Sr2OPo (P4/nmm), (100) surface, 9.6 Å film by HISS => ionization energy 4.13 eV
Ir5CoAl4, (110)-oriented slab, ≈8-Å-thick layer by r²SCAN => DOS near E_F (about ±0.2 eV) 0.546 states/eV per atom, spin polarization around the Fermi energy -7.94 %, maximum local spin moment 2.217 Bohr magnetons
tetradymite-type Sb2SeTe2 (R-3m), Ge substituting for Sb, 1 in 14 by r2SCAN+rVV10 => energy of substitution 0.43 eV
NdCrO4 (I41/amd), (110) surface, 5.1 Å film by PBEsol => net magnetization 0.67 μB/atom
LaIr2GeP (P4/nmm), (100) surface plane, 6.2 Å thick by r²SCAN => average nearest-neighbor distance 2.547 angstrom, geometric slab thickness excluding atomic radii 4.561 angstrom, separation of the closest pair of atoms 2.302 angstrom
Au3Sb2 (Pbam), (010) surface, 8.4 Å film by HISS+SOC (remark: doubtful: it includes the strain energy of another functional's geometry) => γ_surf 0.47 J/m2
LaIrPtSi2 (P4/nmm), (100) surface plane, 6.3 Å thick by r²SCAN => E_vac − E_F 3.98 eV
Mo3Ru5 (P-6m2), (11-20) surface plane, 6.8 Å thick by BEEF-vdW (remark: doubtful: it includes the strain energy of another functional's geometry) => γ_surf 2.85 J/m2
Ca2Nb3O8 (C2/m), Bi(Nb) defect (site 2 of 2), 1 in every 6 substituted by HSE03 (remark: doubtful: the average over energy may be far from the value at the Fermi level itself, and can even change the other way) => DOS near E_F (about ±0.4 eV) 0.113 states/eV per atom
SnPt2STe5 (Cm) by r2SCAN+D3(BJ) => theoretical density 8.340 g/cm3, average nearest-neighbor distance 2.642 angstrom, unit-cell edge length a 20.70 angstrom, unit-cell parameter b 3.999 angstrom, c 5.671 angstrom, conventional unit-cell parameter β 90.27 degrees
InGa4AlP6 (Pmm2), Si(Ga) defect (site 2 of 4), 1 in every 8 substituted by AM05 (remark: doubtful: it includes the strain energy of another functional's geometry) => energy of substitution 1.29 eV
VAl2Cl8 (C2/c), neutral V-on-Al antisite, 44-atom cell by r2SCAN+D3(BJ) => total spin moment per cell 14 Bohr magnetons, maximum local spin moment 2.607 Bohr magnetons